DFT results

| Crystal | Symmetry | Case | Method | Remark | Result |
|---|---|---|---|---|---|
| cubic Sn2HfTiO6 | Fm-3m, #225 | - | r2SCAN meta-GGA | - | hole conductivity effective mass (directional harmonic mean) 0.392 mₑ |
| hexagonal Ta4VN5 | P-6m2, #187 | - | r2SCAN meta-GGA | - | volume per atom 10.4 Å³ per atom |
| BaLa3P3S | P-6m2 | - | DFT (PBE) | - | formation energy per atom -1.42 eV/atom |
| orthorhombic PdCo5GeSi5 | Pmm2, #25 | - | DFT (PBE) | doubtful: it includes the strain energy of another functional's geometry | formation energy per atom -0.34 eV/atom |
| ScGeBiS4 | - | sheet | DFT-LDA | doubtful | E_vac − E_VBM 6.80 eV |
| orthorhombic HfGe2SiO8 | Pmmm, #47 | constrained to the HfSn2SiO8 lattice | DFT (PBEsol) | - | effective mass of electrons 0.19 mₑ |
| CdZnSe2 | P3m1 | -2% uniaxial strain along [1-100] | Stillinger-Weber (force field) | - | volume per atom 24.9 Å³ per atom |
| Cr3MnGaAl | P4mm | - | r2SCAN meta-GGA | - | volume per atom 12.0 Å³ per atom |
| cubic TaZn2 | Fd-3m, #227 | - | r2SCAN meta-GGA | without LO-TO splitting | top zone-centre optical mode 338 cm-1 |
| tetragonal Ti2Pt2GeSi | P-4m2, #115 | -0.75% (001) biaxial strain | DFT (PBEsol) | - | volume per atom 16.8 Å³ per atom |
| rhombohedral CdFeOS | R3m, #160 | - | DFT (PBEsol) | - | volume per atom 13.9 Å³ per atom |
| tetragonal PbSrZrSnO6 | P4/mmm, #123 | - | SevenNet-0 (machine-learned potential) | - | volume per atom 14.4 Å³ per atom |
| trigonal PbSi5C6 | P3m1, #156 | - | PBE0@PBE | - | calculated Eg (direct) 2.628 eV |
| trigonal W2Mo | P-3m1, #164 | - | AM05 | - | mean density of states in a window of roughly ±0.2 eV centred on EF 0.490 states/eV per atom; ⟨vF⟩ 7.986 10⁵ m/s |
| TiSn3Se8 | C2/m | +2% biaxial strain in the (100) plane | SCAN | - | mean density of states in a window of roughly ±0.4 eV centred on EF 0.187 states/eV per atom |
| SbAsV2O8 | P1 | on the lattice of SbAsTa2O8 | HSEsol | - | calculated band-gap energy 1.81 eV |